Calculated properties

CsKTlAsS3 (P1); HSE06 hybrid DFT; calculated energy band gap: 2.90 eV
CaB2C2 (Pbcn); HSE06 hybrid DFT; calculated energy band gap: 0.77 eV
Rb4Zr3Se14 (C2/c); r2SCAN+rVV10; calculated energy band gap: 1.58 eV
SrIF (P4/nmm); HSE06 hybrid DFT; calculated energy band gap: 5.53 eV